Calculated properties

r2SCAN gives PdCu2Au (space group P4/mmm, no. 123) a gold electric field gradient (Vzz) of 12.8 ×10²¹ V/m², an Au quadrupolar asymmetry parameter ηQ of 0.00, a modulus of the gold nuclear quadrupole coupling e²Qq/h of 169 MHz and a highest NQR transition frequency for Au of 84.5 MHz.
r2SCAN gives BaPdAuIn (space group R3m, no. 160) a gold electric field gradient (Vzz) of 29.4 ×10²¹ V/m², an Au quadrupolar asymmetry parameter ηQ of 0.00, a modulus of the gold nuclear quadrupole coupling e²Qq/h of 388 MHz and a highest NQR transition frequency for Au of 194 MHz.